Simulation summary

- Ge0.3125Si0.6875/Ge0.46875Si0.53125 interface, pseudomorphic on Si(001): HSE06 + SOC conduction band offset of Ge0.46875Si0.53125 with respect to Ge0.3125Si0.6875 0.0645 eV, valence band offset of Ge0.3125Si0.6875 with respect to Ge0.46875Si0.53125 -0.161 eV, computed energy gap of Ge0.3125Si0.6875 0.896 eV, computed energy gap of Ge0.46875Si0.53125 0.799 eV
- Ga0.0625In0.9375As/Al0.5625In0.4375As interface, pseudomorphic on AlAs0.25Sb0.75(001): HSE06 + SOC conduction band offset of Al0.5625In0.4375As with respect to Ga0.0625In0.9375As 0.720 eV, valence band offset of Ga0.0625In0.9375As with respect to Al0.5625In0.4375As 0.168 eV, computed energy gap of Ga0.0625In0.9375As 0.321 eV, computed energy gap of Al0.5625In0.4375As 1.21 eV
- GaAs0.0625Sb0.9375/In0.75Al0.25As on InP(110): HSE06 + SOC conduction band offset of In0.75Al0.25As with respect to GaAs0.0625Sb0.9375 -0.415 eV, valence band offset of GaAs0.0625Sb0.9375 with respect to In0.75Al0.25As 0.887 eV, computed energy gap of GaAs0.0625Sb0.9375 0.428 eV, computed energy gap of In0.75Al0.25As 0.900 eV
- In0.1875Ga0.8125As0.25Sb0.75/In0.5Al0.5As0.5Sb0.5 interface, pseudomorphic on GaSb(001): HSE06 + SOC conduction band offset of In0.5Al0.5As0.5Sb0.5 with respect to In0.1875Ga0.8125As0.25Sb0.75 0.298 eV, valence band offset of In0.1875Ga0.8125As0.25Sb0.75 with respect to In0.5Al0.5As0.5Sb0.5 0.423 eV, computed energy gap of In0.1875Ga0.8125As0.25Sb0.75 0.313 eV, computed energy gap of In0.5Al0.5As0.5Sb0.5 1.03 eV
- PbGeO3/NaSbO3 interface, pseudomorphic on CaTiO3(001): a dielectric-dependent hybrid + SOC (remark: this method failed a lab check: barrier for electrons) conduction band offset of NaSbO3 with respect to PbGeO3 1.22 eV
- Cd0.875Zn0.125Se/MgSe interface, pseudomorphic on Cd0.875Zn0.125Se(001): HSE06 + SOC conduction band offset of MgSe with respect to Cd0.875Zn0.125Se 1.20 eV, valence band offset of Cd0.875Zn0.125Se with respect to MgSe 0.764 eV, computed energy gap of Cd0.875Zn0.125Se 1.45 eV, computed energy gap of MgSe 3.42 eV
- Ga0.0625In0.9375As/GaSb interface, pseudomorphic on In0.875Al0.125As(001): HSE06 + SOC conduction band offset of GaSb with respect to Ga0.0625In0.9375As 0.964 eV, valence band offset of Ga0.0625In0.9375As with respect to GaSb -0.632 eV, computed energy gap of Ga0.0625In0.9375As 0.322 eV, computed energy gap of GaSb 0.655 eV
- Ga0.625In0.375As/Ga0.125In0.875P interface, pseudomorphic on In0.375Al0.625As(001): HSE06 + SOC conduction band offset of Ga0.125In0.875P with respect to Ga0.625In0.375As 0.278 eV, valence band offset of Ga0.625In0.375As with respect to Ga0.125In0.875P 0.443 eV, computed energy gap of Ga0.625In0.375As 0.726 eV, computed energy gap of Ga0.125In0.875P 1.45 eV
- Ga0.375In0.625As/In0.3125Al0.6875As0.5625Sb0.4375 interface, pseudomorphic on InP(001): HSE06 + SOC conduction band offset of In0.3125Al0.6875As0.5625Sb0.4375 with respect to Ga0.375In0.625As 1.02 eV, valence band offset of Ga0.375In0.625As with respect to In0.3125Al0.6875As0.5625Sb0.4375 -0.168 eV, computed energy gap of Ga0.375In0.625As 0.536 eV, computed energy gap of In0.3125Al0.6875As0.5625Sb0.4375 1.38 eV
- Ga0.4375In0.5625As/Al0.625Ga0.375As0.6875Sb0.3125 interface, pseudomorphic on In0.375Al0.625As(001): HSE06 + SOC conduction band offset of Al0.625Ga0.375As0.6875Sb0.3125 with respect to Ga0.4375In0.5625As 0.948 eV, valence band offset of Ga0.4375In0.5625As with respect to Al0.625Ga0.375As0.6875Sb0.3125 0.0210 eV, computed energy gap of Ga0.4375In0.5625As 0.625 eV, computed energy gap of Al0.625Ga0.375As0.6875Sb0.3125 1.59 eV
- In0.5Ga0.5As0.9375Sb0.0625/Al0.1875Ga0.8125As0.5625Sb0.4375 interface, pseudomorphic on InP(001): HSE06 + SOC conduction band offset of Al0.1875Ga0.8125As0.5625Sb0.4375 with respect to In0.5Ga0.5As0.9375Sb0.0625 0.563 eV, valence band offset of In0.5Ga0.5As0.9375Sb0.0625 with respect to Al0.1875Ga0.8125As0.5625Sb0.4375 -0.190 eV, computed energy gap of In0.5Ga0.5As0.9375Sb0.0625 0.562 eV, computed energy gap of Al0.1875Ga0.8125As0.5625Sb0.4375 0.935 eV
- β-Ga1.75Al0.25O3/β-AlGa0.75In0.25O3 interface, pseudomorphic on β-AlGa0.75In0.25O3(010): a dielectric-dependent hybrid + SOC conduction band offset of β-AlGa0.75In0.25O3 with respect to β-Ga1.75Al0.25O3 0.355 eV, computed energy gap of β-Ga1.75Al0.25O3 5.32 eV, computed energy gap of β-AlGa0.75In0.25O3 5.80 eV